When the (010) surface of Co₅PdNi₆ in Cmmm, orthorhombic (15.7 Å thick) is calculated with DFT (r2SCAN), the work function is 4.6 eV.
When the (010) surface of RuRhPtAl₃ in Amm2, orthorhombic (6.2 Å thick) is calculated with HSEsol (remark: doubtful), the work function is 4.9 eV.